First-principles data

SrMgAu₂Si₂ in No. 164 / HSE06 (remark: without LO-TO splitting) / highest phonon wavenumber at q = 0 (without LO–TO splitting) 279 cm-1
Li₂TeI₆ in No. 148 / rVV10 (remark: without LO-TO splitting) / highest phonon wavenumber at q = 0 (without LO–TO splitting) 221 cm-1
RbBaSb in No. 194 / GAM (remark: without LO-TO splitting) / highest phonon wavenumber at q = 0 (without LO–TO splitting) 89 cm-1
Ti2AlSiGe in Imm2, on the lattice of Hf2AlSiGe / PET-OMat-S (machine-learned potential) (remark: without LO-TO splitting) / highest phonon wavenumber at q = 0 (without LO–TO splitting) 386 cm-1
Sc2S in P-3m1, +3.6% uniaxial strain along [1-100], other dimensions held / r2SCAN (remark: without LO-TO splitting) / highest phonon wavenumber at q = 0 (without LO–TO splitting) 326 cm-1
BaAu₂P₄ in No. 70, +2% biaxial strain in the (010) plane, other dimensions held / HISS (remark: without LO-TO splitting) / highest phonon wavenumber at q = 0 (without LO–TO splitting) 489 cm-1
Nb₂W in No. 139 / PBEsol (remark: without LO-TO splitting) / highest phonon wavenumber at q = 0 (without LO–TO splitting) 238 cm-1
RbMgSb in P4/nmm / r2SCAN (remark: without LO-TO splitting) / highest phonon wavenumber at q = 0 (without LO–TO splitting) 261 cm-1